Calculated properties

compound & system & theory & remark & result \\
\hline
Ni(tmeda)Cl2 adsorbed on Ni/Si-terminated NiSi(111) precovered with 5.2 CH3 per nm² & 1.54 nm² cell, tmeda: tetramethylethylenediamine & optB88-vdW//rev-vdW-DF2 & the same calculation in rev-vdW-DF2 missed its lab check on clean surfaces & adsorption energy (negative values indicate binding) -0.82 eV \\
XeF2 on pristine hexagonal wurtzite ZnO(10-10) & undissociated, 0.75 molecules/nm² & rev-vdW-DF2//r²SCAN+rVV10 & not checked against measurements; at best metastable, as a reacted form is lower in r2SCAN+rVV10 & E_ads (negative for stable adsorption) -0.70 eV \\